Compound, Space group, Case, Theory, Remark, Result
tetragonal FePd2Rh, "P4/mmm, No. 123", 120° magnetic spiral, LDA, -, electronic DOS in a window of about ±0.4 eV centered on the Fermi energy 1.154 states/eV per atom; largest atomic spin magnetic moment 3.099 μ_B
Au3AgSn3, Cm, -1% biaxial strain in the (100) plane, r2SCAN, -, "electronic DOS in a window of about ±0.2 eV centered on the Fermi energy 0.351 states/eV per atom; elastic strain energy 1.137 meV atom⁻¹; average in-plane normal stress (+ tensile, − compressive) -0.878 GPa"
monoclinic As3Ga2K2, "P2_1/c, No. 14", -, HSE06, -, me* 0.18 m₀
ScInPbCl6, P312, +1.5% uniaxial strain along [0001], MACE-MPA-0 (machine-learned potential), -, atomic volume 34.2 Å^3/atom
monoclinic N3W2Zr2, "C2/m, No. 12", uniaxial strain ε = -1.6% along [100], MVS, -, electronic DOS in a window of about ±0.2 eV centered on the Fermi energy 0.239 states/eV per atom
tetragonal AlMg4Se5, "I4/mmm, No. 139", -, MS0, doubtful: it includes the strain energy of another functional's geometry, formation energy from the elements -1.14 eV atom⁻¹
monoclinic O4Rb4Ru, "C2/m, No. 12", with the lattice vectors of Cs4RuO4, PBEsol, doubtful: the gap is so narrow that the bands may be inverted, me* 4.88 m₀
tetragonal BrCN, "I4mm, No. 107", pressurized to 4 GPa, HSE06+BSE, -, binding energy of the first direct exciton 1.509 eV; lowest bright exciton energy 4.566 eV; refractive index n at 589 nm with electron-hole interaction 1.917
CdCo3V4O12, Im-3, -, BEEF-vdW, doubtful: it includes the strain energy of another functional's geometry, formation energy from the elements -1.72 eV atom⁻¹
U4Ir4TlIn, P4/m, +2.25% biaxial strain in the (001) plane, r2SCAN, -, electronic DOS in a window of about ±0.2 eV centered on the Fermi energy 1.172 states/eV per atom; spin polarization near the Fermi level 43.67 %; largest atomic spin magnetic moment 1.852 μ_B
orthorhombic Ag2CdGeSSe3, "Aem2, No. 39", -, PBEsol, -, ΔE vs. Cm order 0.729 meV atom⁻¹
orthorhombic Hf2MoN2Ti, "Amm2, No. 38", -, r²SCAN+SOC, -, electronic DOS in a window of about ±0.2 eV centered on the Fermi energy 0.477 states/eV per atom